Computed values

Formula & Space group & Case & Method & Remark & Result \\
\hline
isolated neutral Co–Pd atom pair & - & minimum-energy electronic state among those found & scalar-relativistic r²SCAN & - & energy of the next electron configuration found above the lowest (1.6 Å apart) 0.26 eV; energy of the next electron configuration found above the lowest (1.8 Å apart) 0.03 eV; energy of the next electron configuration found above the lowest (2 Å apart) 0.06 eV \\
a-Si3N4 slab terminated by NH2 (4.3 nm⁻²) and NH (4.3 nm⁻²) & - & tricarbonyl(trimethylenemethane)ruthenium adsorbed on a full inhibitor layer of butanoic acid (bound by nPrCOOH + NH2* → C4H7O2* + NH3; 4.3 per nm²), 1.16 nm² surface unit cell & transition-state theory on HSE06-D3(BJ)//r²SCAN+rVV10 & not checked against measurements; one patch of a glass that a learned potential made; the slab has a lower form; with estimated vibrations & log10 of the rate constant of molecular desorption in s⁻¹ (150 °C) 11.4; log10 of the rate constant of molecular desorption in s⁻¹ (250 °C) 12.6 \\
sinoite (Si2N2O) & - & missing Si atom (v_Si), spin magnetic moments of 1 and 0 μB in charge states -1 and -2, respectively, metastable in charge state -1 & DD-r²SCAN & one charge is never the lowest (negative U); such values missed their lab check & vertical emission energy if radiative (electron capture at charge -1) 3.65 eV; vertical photoionization energy (electron release from charge -2) 6.04 eV; vertical emission energy if radiative (hole capture at charge -2) 2.01 eV; vertical photoionization energy (hole release from charge -1) 4.40 eV \\
free-standing (011) slab of polar orthorhombic (Pca21) HfO2 with 8 cation layers & - & polar c axis, 1×2 supercell, 1 OH⁻ adsorbed on the positive surface and as many H⁺ on the negative surface per 74 Å² cell & r²SCAN+rVV10 & not checked against measurements; sensitive to the arrangement of H; the k-mesh can miss a band edge & electron affinity (from the bulk band edge, polarization's positive face) 1.42 eV; electron affinity (from the bulk band edge, polarization's negative face) 1.93 eV \\
bare Pnma-NiSi(010) (shortest cell edge along b) & - & C atom (in C4F5; bonded to F and 2 C, and to Si of the surface) of reacted hexafluorobutadiene (split into C4F5 (on Ni and Si) and F (on Si)), adsorbed at a surface density of 0.89 × 10¹⁴ per cm² & PBEsol ΔSCF on r²SCAN+rVV10 geometries & its lab check passed, but had no case like this; the thin slab distorts; the surface is metastable, as it has a lower form; other products may be lower & core-level C 1s binding energy (from the Fermi level, calibrated to one measured line) 285.85 eV \\
BN & F-43m & slip by 1/2[1-10] on (111), in the shuffle set, under 2% compressive biaxial strain in the plane & LDA on r²SCAN geometries & not checked against measurements & unstable stacking fault energy (relaxed only along the normal) 7405 mJ/m² \\
dissociation of adsorbed CH3N(CH)CH2 into adsorbed CH3N(CH)CH and H on Mo(110) & - & - & harmonic transition-state theory on optB88-vdW//rev-vdW-DF2 & the same calculation in rev-vdW-DF2 missed its lab check on barriers & log10 of the forward rate constant in s⁻¹ (200 °C) 8.3; log10 of the forward rate constant in s⁻¹ (300 °C) 9.2; log10 of the forward rate constant in s⁻¹ (400 °C) 9.8; log10 of the backward rate constant in s⁻¹ (300 °C, per site at unit coverages) 5.3 \\
CNH2_ads → CNH_ads + H_ads on silicon-terminated TiSi2(111) with the C54 structure & - & - & optB88-vdW//rev-vdW-DF2 & not checked against measurements; the surface itself rearranges & reaction energy (each species adsorbed separately) 0.00 eV \\
(2×1)-reconstructed Si0.5Ge0.5(100) surface with each dimer atom terminated by one hydrogen atom & - & etch step (*Ge)(*GeH)(*Si)Si(OH) + H2O(g) → (*GeH)(*Si)Si(OH)2 + *GeH (H2O breaking the Si-Ge back bond), central Si, starting bonds to O/Si/Ge/Ge = 1.66/2.36/2.40/2.47 Å, dissociation of the 2.40 Å bond, 1.22 nm² per cell & rev-vdW-DF2//r²SCAN+rVV10 & not checked against measurements; one random arrangement of the alloy & adsorption energy before reaction (negative if bound) -0.48 eV; reaction energy (from the separated reactants to the product) -0.09 eV; reaction energy (from the separated reactants to the product, at the best site found) -0.14 eV \\
gaseous In(allyl)⁻ & - & doublet, anion of: (allyl)indium & ωB97X-D3(BJ) & - & shortest In-C distance (center to ligand) 2.707 Å; longest In-C distance (center to ligand) 2.784 Å \\
OH-terminated α-quartz SiO2(0001) (geminal silanols, 9.7 OH/nm²) & - & etch step (*O)SiF3 + MeOH(g) → *OH + SiF3(OCH3)(g) (MeOH breaking the last Si-O back bond; once the site has reacted with 1 HF), 1.44 nm² supercell & r²SCAN+rVV10 & - & Si-O distance at the transition state (a bond that the reaction forms) 1.72 Å; O-H distance at the transition state (a bond that the reaction forms) 1.18 Å; O-H distance at the transition state (a bond that the reaction breaks) 1.30 Å; Si-O distance at the transition state (a bond that the reaction breaks) 1.87 Å; lower bound on the transition state's imaginary frequency 1072 cm-1 \\
hydrogen interstitial defect in amorphous In-Ga-Zn oxide of metal composition In:Ga:Zn = 2:2:1 & - & two H–In bonds (1.86 Å, 2.00 Å), first O neighbour of H at 2.58 Å, defect in the -1 charge state & DFT-r2SCAN & a learned potential made the glass; this method's wavenumbers just missed their lab check & highest harmonic wavenumber of H 1542 cm-1; Bader charge of H -0.48 e \\